Q: What does DFT-HSE06 give for Rb2AlH5 (space group P4/mmm, No. 123)?
A: The formation energy is -0.26 eV per atom.

Task: estimate the SCAN+rVV10 result for YCrO3 (space group R-3c, No. 167) (remark: not the ground state).
Answer: formation energy -3.28 eV per atom

Q: What does DFT-PBEsol give for Rb2HgF6 (space group Fm-3m, No. 225)?
A: The formation energy is -1.79 eV per atom.

Task: estimate the DFT-PBEsol result for Au5SiP (space group P4/mmm, No. 123).
Answer: formation energy 0.15 eV per atom

Task: estimate the DFT-PBEsol result for CdHgIn2F10 (space group P-1, No. 2).
Answer: formation energy -2.13 eV per atom

Q: What does RPA@r2SCAN give for Ti3TaGa2N2 (space group P3m1)?
A: The formation energy is -1.10 eV per atom.

Q: What does MS0 give for LuScN2 (space group Cmmm, No. 65) (remark: doubtful: it includes the strain energy of another functional's geometry)?
A: The formation energy is -1.96 eV per atom.

Task: estimate the DFT-PBEsol result for Sc6TaSbO2 (space group Fm-3m).
Answer: formation energy -1.38 eV per atom

Q: What does DFT-r2SCAN give for Hf3Zr3C (space group P1, No. 1)?
A: The formation energy is -0.28 eV per atom.

Task: estimate the DFT-HSE06 result for Ti2AlC (space group R-3m, No. 166).
Answer: formation energy -0.80 eV per atom

Task: estimate the r2SCAN-L result for TiMo4Al3 (space group I4/mmm, No. 139) (remark: doubtful: it includes the strain energy of another functional's geometry).
Answer: formation energy -0.14 eV per atom

Q: What does DFT-PBEsol give for Rb2SiP2 (space group Ibam)?
A: The formation energy is -0.49 eV per atom.

Task: estimate the DFT (LDA) result for CsRbCaCl2Br2 (space group I4mm) (remark: doubtful: it includes the strain energy of another functional's geometry).
Answer: formation energy -2.29 eV per atom

Task: estimate the DFT-r2SCAN result for Ni2CuIn (space group P4/mmm).
Answer: formation energy -0.06 eV per atom

Q: What does DFT-HSE06 give for Fe3Zn (space group P4/mmm)?
A: The formation energy is 0.00 eV per atom.

Q: What does MS1 give for Y2OSeF2 (space group R-3m, No. 166) (remark: doubtful: it includes the strain energy of another functional's geometry)?
A: The formation energy is -3.49 eV per atom.

Task: estimate the DFT-PBEsol result for SnNi3Ge2 (space group P6/mmm, No. 191).
Answer: formation energy -0.30 eV per atom

Task: estimate the DFT-PBEsol result for Ti2IrAl5 (space group C222).
Answer: formation energy -0.49 eV per atom

Task: estimate the DFT-r2SCAN result for PdPtAuCu2 (space group Cm).
Answer: formation energy -0.10 eV per atom

Task: estimate the DFT-r2SCAN result for Pd3FeZn2 (space group P4/mmm, No. 123).
Answer: formation energy -0.42 eV per atom

Q: What does RPA@r2SCAN give for WMo2Cr (space group P4/mmm, No. 123)?
A: The formation energy is 0.07 eV per atom.

Q: What does PET-MAD-S 1.6+D3(BJ) (machine-learned potential) give for Mg2Cd3S3Se2 (space group R3m)?
A: The formation energy is -1.13 eV per atom.

Q: What does WC give for RbSnAs (space group R3m)?
A: The formation energy is -0.43 eV per atom.

Q: What does PET-OMat-S (machine-learned potential) give for Cd2Hg2S3Te (space group Pc)?
A: The formation energy is -0.35 eV per atom.